compound  symmetry  system  method  resistivity from phonons at 300 K (in the basal plane) [μΩ cm]  resistivity from phonons at 300 K (along c) [μΩ cm]  electron-phonon coupling constant λ  electrons' mean free path at 300 K [nm]
TiNbC  No. 109  on the lattice of TiVC  r²SCAN  30.01  99.90  0.530  3.429